With rev-vdW-DF2, we obtain for Sb3 supported on trimethylsilylated α-cristobalite SiO2(101) with OSiMe3 and OH surface densities of 2.4 and 2.4 nm⁻², respectively (non-reacted adsorption configuration) (remark: the same calculation in r2SCAN+rVV10 missed its lab check; may include a change of the surface itself; an atom lies within the surface; the flat form isn't level) a heaped or upright minus flat-lying energy difference of -0.08 eV.
With r2SCAN+rVV10, we obtain for Nb_4 on graphene (non-reacted adsorption configuration) (remark: this method missed its lab check) a heaped or upright minus flat-lying energy difference of -0.42 eV.
With DFT (PBEsol), we obtain for a 2-atom rhodium cluster supported on β-Si3N4(10-10) bearing 4.5 NH2 and 4.5 NH per square nanometre (non-reacted adsorption configuration) (remark: the same calculation in r2SCAN+rVV10 missed its lab check; may include a change of the surface itself; an atom lies within the surface) a heaped or upright minus flat-lying energy difference of -0.12 eV.
With RPBE, we obtain for a 6-atom Fe cluster on Ti(0001) (unreacted with the surface) (remark: the same calculation in r2SCAN+rVV10 missed its lab check; a larger cell may hold a lower, longer shape; the slab's magnetism may be an artefact; its magnetic state differs between methods) a heaped or upright minus flat-lying energy difference of 0.51 eV.
Calculations on palladium cluster (n = 2) on a bare GaAs(110) substrate (non-reacted adsorption configuration) with DFT (PBEsol) (remark: the same calculation in r2SCAN+rVV10 missed its lab check; an atom lies within the surface) yield a heaped or upright minus flat-lying energy difference of 0.92 eV.
With rev-vdW-DF2, we obtain for a 4-atom Pd cluster on a free monolayer of MoS2, with one top S in 16 missing (unreacted with the surface) (remark: the same calculation in r2SCAN+rVV10 missed its lab check; the flat form isn't level) a heaped or upright minus flat-lying energy difference of 0.57 eV.
With RPBE, we obtain for cobalt cluster (n = 6) on a bare RuAl(110) substrate (non-reacted adsorption configuration) (remark: the same calculation in r2SCAN+rVV10 missed its lab check) a heaped or upright minus flat-lying energy difference of 0.55 eV.
Calculations on Mg4/Al(111) (non-reacted adsorption configuration) with DFT (PBEsol) (remark: the same calculation in r2SCAN+rVV10 missed its lab check) yield a heaped or upright minus flat-lying energy difference of 0.82 eV.
With DFT (PBEsol), we obtain for a supported Pd_5 cluster on the θ-TaN(0001) surface with a complete NH layer in the next N positions (non-reacted adsorption configuration) (remark: the same calculation in r2SCAN+rVV10 missed its lab check; a lower flat form between the capping groups may have been missed; an idealized termination) a heaped or upright minus flat-lying energy difference of -1.74 eV.
With DFT (PBEsol), we obtain for an adsorbed Zn5 cluster on otherwise adsorbate-free wurtzite ZnO(10-10) (non-reacted adsorption configuration) (remark: the same calculation in r2SCAN+rVV10 missed its lab check) a heaped or upright minus flat-lying energy difference of 0.22 eV.
Calculations on Ta6/Rh(111) (non-reacted adsorption configuration) with DFT (PBEsol) (remark: the same calculation in r2SCAN+rVV10 missed its lab check; a larger cell may hold a lower, longer shape) yield a heaped or upright minus flat-lying energy difference of 0.43 eV.
Calculations on a cluster of 3 Pt atoms on the clean rutile TiO2(110) surface (non-reacted adsorption configuration) with r2SCAN+rVV10 (remark: this method missed its lab check; depends on the slab's thickness) yield a heaped or upright minus flat-lying energy difference of -0.07 eV.
With r2SCAN+rVV10, we obtain for Ti6/Ag(111) (non-reacted adsorption configuration) (remark: this method missed its lab check; rests on an intact structure that is metastable against reacting with the surface) a heaped or upright minus flat-lying energy difference of -0.61 eV.
With rev-vdW-DF2, we obtain for a 2-atom Bi cluster on CH3-terminated Si(111), with one CH3 per top-layer Si atom (non-reacted adsorption configuration) (remark: the same calculation in r2SCAN+rVV10 missed its lab check) a heaped or upright minus flat-lying energy difference of 0.07 eV.
With RPBE, we obtain for Re4/Cu(111) (non-reacted adsorption configuration) (remark: the same calculation in r2SCAN+rVV10 missed its lab check) a heaped or upright minus flat-lying energy difference of 1.31 eV.
With r2SCAN+rVV10, we obtain for Pt_2/ML-MoTe2 (ML = monolayer) (non-reacted adsorption configuration) (remark: this method missed its lab check) a heaped or upright minus flat-lying energy difference of 0.85 eV.
With DFT (PBEsol), we obtain for Nb5/Pt(111) (non-reacted adsorption configuration) (remark: the same calculation in r2SCAN+rVV10 missed its lab check) a heaped or upright minus flat-lying energy difference of 0.99 eV.
With DFT (PBEsol), we obtain for a 5-atom Sn cluster on bare Ge(100), with buckled dimers (p(2×2)) (unreacted with the surface) (remark: the same calculation in r2SCAN+rVV10 missed its lab check; the flat form isn't level) a heaped or upright minus flat-lying energy difference of 0.81 eV.
Calculations on Co_4 on clean hexagonal La2O3(0001) (non-reacted adsorption configuration) with rev-vdW-DF2 (remark: the same calculation in r2SCAN+rVV10 missed its lab check) yield a heaped or upright minus flat-lying energy difference of -0.32 eV.
Calculations on Pt_6 supported on the 0.5 ML (2×1) phase of O chemisorbed in the threefold hollows of W(110) (non-reacted adsorption configuration) with r2SCAN+rVV10 (remark: this method missed its lab check; a larger cell may hold a lower, longer shape; rests on an intact structure that is metastable against reacting with the surface; the flat form isn't level) yield a heaped or upright minus flat-lying energy difference of 0.02 eV.
Calculations on zinc cluster (n = 5) on a bare TiC(100) substrate (non-reacted adsorption configuration) with r2SCAN+rVV10 (remark: this method missed its lab check) yield a heaped or upright minus flat-lying energy difference of -0.20 eV.
With r2SCAN+rVV10, we obtain for Zn_4/ML-WS2 (ML = monolayer) (non-reacted adsorption configuration) (remark: this method missed its lab check) a heaped or upright minus flat-lying energy difference of -0.22 eV.
With RPBE, we obtain for the Re_4 cluster on the bare CoSi2(111) surface, Si-Co-Si trilayer termination (non-reacted adsorption configuration) (remark: the same calculation in r2SCAN+rVV10 missed its lab check; a much lower form counts as reacted only by a slightly stretched bond; rests on an intact structure that is metastable against reacting with the surface; the flat form isn't level) a heaped or upright minus flat-lying energy difference of -0.41 eV.
With DFT (PBEsol), we obtain for a 6-atom Nb cluster on bare TaC(100) (unreacted with the surface) (remark: the same calculation in r2SCAN+rVV10 missed its lab check) a heaped or upright minus flat-lying energy difference of 1.19 eV.
With r2SCAN+rVV10, we obtain for In_4 cluster on bare TiSi2(001) with the C54 (Strukturbericht) structure (non-reacted adsorption configuration) (remark: this method missed its lab check; the thin slab distorts; the surface is metastable, as it has a lower form) a heaped or upright minus flat-lying energy difference of 0.77 eV.
With DFT (PBEsol), we obtain for Mo_5/α-MoO3(010) (clean surface) (non-reacted adsorption configuration) (remark: the same calculation in r2SCAN+rVV10 missed its lab check; an atom lies within the surface; a larger cell may hold a lower, longer shape) a heaped or upright minus flat-lying energy difference of -0.60 eV.